{"formula": "D019 WIr3", "sg": "P63/mmc", "case": "point defect Ru(Ir), substitution level 1/18", "xc": "r2SCAN+rVV10", "substitution energy [eV]": -0.06}
{"formula": "TiIrCoSi", "sg": "F-43m", "case": "As substituting for Si, 1 in 8", "xc": "DFT (r2SCAN)", "remark": "not the ground state", "substitution energy [eV]": 2.09}
{"formula": "Ba2MgAu6Si", "sg": "R-3m", "case": "point defect Ag(Au), substitution level 1/18", "xc": "DFT-PBEsol", "substitution energy [eV]": 0.56}
{"formula": "In2GaAlTe4", "sg": "I-42m", "case": "point defect Pb(In), substitution level 1/8", "xc": "DFT (LDA)", "remark": "doubtful: it includes the strain energy of another functional's geometry", "substitution energy [eV]": 0.12}
{"formula": "ordered Sn0.2Si0.8C", "sg": "P3m1", "case": "point defect Ga(Si) (site 1 of 4), substitution level 1/16", "xc": "mBEEF", "remark": "doubtful: it includes the strain energy of another functional's geometry", "substitution energy [eV]": 2.09}
{"formula": "Sc4AgCu2Ga", "sg": "R-3m", "case": "point defect Pd(Ag), substitution level 1/4", "xc": "hybrid DFT (HSE06)", "substitution energy [eV]": -1.65}
{"formula": "B3Si", "sg": "Imma", "case": "point defect O(B) (site 2 of 4), substitution level 1/48", "xc": "SevenNet-0 (machine-learned potential)", "substitution energy [eV]": 0.12}
{"formula": "TiWPt2Al4", "sg": "Pmm2", "case": "point defect Zn(Al) (site 2 of 4), substitution level 1/16", "xc": "DFT (r2SCAN)", "substitution energy [eV]": 0.61}
{"formula": "ZrCu2Zn10", "sg": "P-1", "case": "point defect Cd(Zn) (10-fold site), substitution level 1/20", "xc": "DFT-PBEsol", "substitution energy [eV]": 0.76}
{"formula": "Ba2IrPt3Ge4", "sg": "P-4m2", "case": "point defect Sr(Ba), substitution level 1/8", "xc": "DFT-PBEsol", "substitution energy [eV]": -0.23}
{"formula": "Ni3Sn-type Ti3In", "case": "point defect Y(In), substitution level 1/6", "xc": "DFT-PBEsol", "substitution energy [eV]": 2.07}
{"formula": "SrP4", "sg": "P-1", "case": "point defect K(Sr), substitution level 1/6", "xc": "DFT (r2SCAN)", "substitution energy [eV]": 2.23}